[r2SCAN meta-GGA] BiMg₂VO₆ [Cmcm, orthorhombic]: quadrupole coupling size (Mg) = 7.03 MHz, highest NQR line (Mg) = 2.01 MHz, field gradient Vzz (V) = 0.44 ×10²¹ V/m², field gradient's asymmetry (V) = 0.79, quadrupole coupling size (V) = 0.547 MHz, highest NQR line (V) = 0.110 MHz
[r²SCAN+rVV10] C₈H₂CdCl₂O₄ [P2₁/c, monoclinic]: electrons per atom (filled shells, Cd 4d) = 10, band centre from the valence band top (filled shells, Cd 4d) = -6.29 eV, electrons per atom (filled shells, H 1s) = 0.7, band centre from the valence band top (filled shells, H 1s) = -5.66 eV, electrons per atom (filled shells, C 2p) = 2.5, band centre from the valence band top (filled shells, C 2p) = -5.06 eV
[r²SCAN+U] TlBe2VF8 [R-3]: other spins edge below the valence band top = 0.91 eV, other spins edge above the conduction band bottom = 1.28 eV
[r2SCAN meta-GGA] Sc₃AgAl₃Sn₂ [P6̄2m, hexagonal]: interband ε2 (3 eV) = 16, interband ε2 (5 eV) = 9.1
[r2SCAN meta-GGA] La₅Pd₂Al₃ [Cmcm, orthorhombic]: mean Bader basin volume (La) = 27.5 Å³, mean Bader basin volume (Pd) = 28.1 Å³, mean Bader basin volume (Al) = 26.1 Å³
[r2SCAN meta-GGA] V3CrFe2 [P4/mmm]: absorption of a small sphere in water (400 to 700 nm) = 9.1 μm²/μm³, absorption of a small sphere in water (700 to 1350 nm) = 5.0 μm²/μm³
[r²SCAN+rVV10] InSb3Te6 [P21/m]: distance to the next valence band = 0.06 eV
[r2SCAN meta-GGA] Ba2CoPtN [P4/mmm]: sizes of spin moments (with spin-orbit coupling, Co) = 1.40 μB
[r2SCAN meta-GGA] Re₆CoPd [P6̄m2, hexagonal]: plasma frequency = 4.64 eV, rms Fermi velocity = 4.72 ×10⁵ m/s, resistivity times mean free path = 12.3 ×10⁻¹⁶ Ω m², lowest plasma frequency = 4.38 eV, highest plasma frequency = 5.13 eV, resistivity times mean free path along best axis = 10.0 ×10⁻¹⁶ Ω m²
[r²SCAN+U+rVV10] KTiCl3 [P1]: mean Bader charge (K) = 0.88 e, mean Bader charge (Ti) = 1.51 e, mean Bader charge (Cl) = -0.80 e
[r2SCAN meta-GGA] Ta₂VMn [P4/mmm, tetragonal]: interband ε2 (0.5 eV) = 61, interband ε2 (0.75 eV) = 47, interband ε2 (1 eV) = 36, interband ε2 (1.25 eV) = 28, interband ε2 (1.5 eV) = 26, interband ε2 (2 eV) = 22
[r²SCAN+rVV10] Ag₂SbSe₂S [Cmc2₁, orthorhombic]: interband ε2 (3 eV) = 8.5, interband ε2 (5 eV) = 7.2
[r2SCAN meta-GGA] LaCu₂AlGe [P4/nmm, tetragonal]: nearest neighbours (Cu–Ge) = 2.45 Å, nearest neighbours (Cu–Al) = 2.51 Å, nearest neighbours (La–Ge) = 3.18 Å
[r2SCAN meta-GGA] CaYPt2 [Pmn21]: nearest neighbours (Pt–Pt) = 2.81 Å, nearest neighbours (Y–Pt) = 2.89 Å, nearest neighbours (Ca–Pt) = 3.00 Å
[r²SCAN+rVV10] C₁₃H₁₉BO₃ [P1̄, triclinic]: mean Bader charge (C) = 0.05 e, mean Bader charge (H) = 0.05 e, mean Bader charge (B) = 2.29 e, mean Bader charge (O) = -1.32 e
[r2SCAN meta-GGA] KGd(SeO₄)₂ [P3̄m1, trigonal]: nearest neighbours (Se–O) = 1.61 Å, nearest neighbours (Gd–O) = 2.27 Å, nearest neighbours (K–O) = 2.92 Å
[r2SCAN meta-GGA] PdGa₆Ge₂ [P6̄2m, hexagonal]: permittivity at 633 nm (ε1) = -28, permittivity at 633 nm (ε2) = 36
[r2SCAN meta-GGA] SrYPdSe₃ [Cmcm, orthorhombic]: mean Bader charge (Sr) = 1.52 e, mean Bader charge (Y) = 1.93 e, mean Bader charge (Pd) = -0.15 e, mean Bader charge (Se) = -1.10 e
[r²SCAN+rVV10] La₄BiPTe₂ [P2/m, monoclinic]: formation energy = -1.72 eV per atom
[r2SCAN meta-GGA] Ti₂Se [C2/m, monoclinic] (remark: metallic, and in good metals electrons carry most of the heat): bulk over shear modulus = 1.70, longitudinal sound speed = 5.26 km/s, transverse sound speed = 3.02 km/s, mean sound speed = 3.35 km/s, Debye temperature = 379 K, minimum lattice thermal conductivity = 0.90 W/(m K)
[r²SCAN+rVV10] La(H2PO2)3·H2O [P-1]: hole mass (at 15° from [1−10]) = 14 m_e, hole mass (at 24° from [110]) = 35 m_e
[r2SCAN meta-GGA] RbCuTiSe₂S [Cmcm, orthorhombic]: electrons per atom (filled shells, Rb 4p) = 6.0, band centre from the Fermi level (filled shells, Rb 4p) = -11.69 eV, electrons per atom (filled shells, Cu 3d) = 9.6, band centre from the Fermi level (filled shells, Cu 3d) = -2.87 eV, electrons per atom (filled shells, Ti 3d) = 2.6, band centre from the Fermi level (filled shells, Ti 3d) = -3.18 eV
[r2SCAN meta-GGA] YNi2Ge [P63/mmc]: states at the Fermi level per eV per atom of its element (Y 4d) = 0.59, states at the Fermi level per eV per atom of its element (Ni 3d) = 0.46, states at the Fermi level per eV per atom of its element (Ge 4s) = 0.018, states at the Fermi level per eV per atom of its element (Ge 4p) = 0.47
[r2SCAN meta-GGA] Sr₂IrZn₂ [C2/m, monoclinic]: interband ε2 (0.5 eV) = 49, interband ε2 (0.75 eV) = 34, interband ε2 (1 eV) = 28, interband ε2 (1.25 eV) = 21, interband ε2 (1.5 eV) = 18, interband ε2 (2 eV) = 17